With r2SCAN+U+rVV10, we obtain for H4NO7V3 (P-1) a mean Bader charge (N) of -1.16 e, a mean Bader charge (H) of 0.50 e, a mean Bader charge (V) of 2.22 e and a mean Bader charge (O) of -1.07 e.
Calculations on WMo3Cr4 (Pmmm) with r²SCAN yield a mean Bader charge (W) of -0.36 e, a mean Bader charge (Mo) of -0.15 e and a mean Bader charge (Cr) of 0.20 e.